| crystal | space group | system | functional | remark | result |
|---|---|---|---|---|---|
| ordered GaSe$_{0.5}$S$_{0.5}$ | - | 2D form, 2L, parallel, top-layer S over bottom-layer Ga | r2SCAN+D3(BJ) | - | calculated bandgap energy 2.10 eV |
| VHfO$_4$ | Cmmm | m/n superlattice, m = 1, n = 1 | SevenNet-0 (machine-learned potential) | - | atomic volume 11.5 Å3/atom |
| Fe$_2$PtNi | P4/mmm | m/n superlattice, m = 3, n = 3 | RPBE | doubtful: it includes the strain energy of another functional's geometry | ΔE$_f$ -0.13 eV per atom |
| GeGaSbTe$_4$ | - | 2D form, bilayer, parallel stacking, Te over Te | DFT (LDA) | - | electronic DOS in a window of about ±0.2 eV centered on the Fermi energy 0.657 states/eV per atom |
| RuZrPbSnO$_6$ | R3m | m/n superlattice, m = 1, n = 1 | DFT (LDA) | - | electronic DOS in a window of about ±0.4 eV centered on the Fermi energy 0.380 states/eV per atom; spin polarization around the Fermi energy -44.11 %; largest single-site spin moment (m$_{max}$) 1.281 Bohr magnetons |
| ZnHgSeS | P3m1 | - | DFT (PBEsol) | - | ΔE$_f$ -0.44 eV per atom |
| ordered PtGe$_{0.5}$Si$_{0.5}$ | Pmc2$_1$ | - | DFT (r2SCAN) | - | electronic DOS in a window of about ±0.4 eV centered on the Fermi energy 0.244 states/eV per atom |
| In2AlGaO6 | R3 | 1 + 1 superlattice | GW (G0W0@PBE) | - | calculated bandgap energy 3.37 eV |
| CuPtCoTi | Pmmm | - | optB86b-vdW | - | electronic DOS in a window of about ±0.4 eV centered on the Fermi energy 0.351 states/eV per atom |
| Sn$_2$PbBaO$_6$ | P4/mmm | - | DFT (r2SCAN) | - | lattice parameter a 4.110 Å; lattice parameter c 8.211 Å; density 8.118 g cm⁻³; average nearest-neighbor distance ⟨d$_{NN}$⟩ 2.219 Å; average bond length from Sn to its 6 closest atoms 2.054 Å |
| CuNiTi$_2$ | P4/nmm | - | EAM (force field) | - | elastic constant C$_{44}$ 77.64 GPa; highest zone-center phonon frequency of the computed cell 288.2 cm-1; Poisson's ratio (Hill) 0.354; longitudinal wave speed c$_L$ in a polycrystal 5.110 km/s; S-wave velocity of the polycrystalline material 2.428 km/s; Debye temperature derived from elastic moduli 333.2 K |
| ordered Sn$_{0.5}$Ge$_{0.5}$Se | Cmc2$_1$ | - | DFT (PBEsol) | - | ΔE$_f$ -0.32 eV per atom |
| SnS$_2$ (tin disulfide) | - | 2D form, parallel-stacked bilayer with S directly above non-interfacial S | HSEsol | - | calculated minimum direct band gap 2.509 eV |
| Ba$_2$F$_2$BrCl | P4mm | m/n superlattice, m = 1, n = 1 | DFT (PBEsol) | - | density 5.039 g cm⁻³; average nearest-neighbor distance ⟨d$_{NN}$⟩ 2.845 Å; lattice parameter a 4.398 Å; lattice parameter c 7.293 Å; average bond length from Cl to its 9 closest atoms 3.323 Å; average bond length from Br to its 9 closest atoms 3.346 Å |
| GeBi$_2$SeTe$_3$ | - | 2D form, 2L, parallel, top-layer Se over bottom-layer Te | rVV10 | - | lattice parameter a 4.319 Å; average nearest-neighbor distance ⟨d$_{NN}$⟩ 3.016 Å; separation of the outermost nuclei along the surface normal 26.42 Å; spacing d between monolayer centers in the bilayer 15.04 Å |
| Zn2PBr | - | sheet | hybrid DFT (HSE06) | doubtful | CBM depth below vacuum 3.48 eV |